DFT results

r2SCAN+rVV10 run on bare (100) face of TiN, F atom (in F2S, which has no bond to the surface; bonded to S; one of 2 alike) of reacted SF6 (split into F2S (with no bond to the surface) and 4 × F (on Ti)), coverage 0.86 per nm² (remark: other products may be lower) finished: d(F–S) = 1.61 Å, vertical distance above the highest heavy atom of the adsorbate-free surface = 5.2 Å
r2SCAN+rVV10 run on bare monoclinic HfO2(-111), F atom (bonded to S; one of 5 alike) of intact adsorbed SF6, coverage 0.76 per nm² finished: d(F–S) = 1.56 Å, vertical distance above the highest heavy atom of the adsorbate-free surface = 3.5 Å